Calculated properties

According to transition-state theory on r2SCAN+rVV10 (no better than guessing on published processes), the initial uptake of dicarbonyl(cyclopentadienyl)cobalt after the inhibitor acetylacetone (enol) (100 Pa; a full layer wherever it stays) on bare Ru(0001) vs. methylated a-SiO2 as a SiOCH model (2.8 nm⁻² Si-CH3, 1.4 nm⁻² OH) (10 Pa precursor partial pressure) (remark: this method missed its lab check on sticking probabilities; first steps on ideal surfaces, not a film's selectivity; one patch of a glass that a learned potential made; the slab may have a lower form; this approach missed its lab check on selectivity; uptake on Ru(0001) may be too high) has a log10 of the Ru(0001)/SiOCH uptake rate ratio at 150 °C of 12.1, a log10 of the Ru(0001)/SiOCH uptake rate ratio at 250 °C of 8.9 and a log10 of the Ru(0001)/SiOCH uptake rate ratio at 350 °C of 7.1.